tetragonal Ag2CdVTe4 (silver cadmium vanadium telluride) in I-42m, no. 121, -1.5% strain along the [001] axis, no transverse cell relaxation by DFT (PBEsol) -> lowest optical-branch frequency at the BZ center (negative for an imaginary mode) 27.04 cm-1
orthorhombic SrNiRuGe2 (strontium nickel ruthenium germanide) in F222, no. 22 by vdW-DF3-opt2 -> volume 18.3 A^3/atom
AgGeTaO5 in C2/c by MACE-MPA-0 (machine-learned potential) -> ΔHf -2.04 eV atom⁻¹
Y2Si3N6 in C2/m by hybrid DFT (HSE06) -> computed Eg 3.32 eV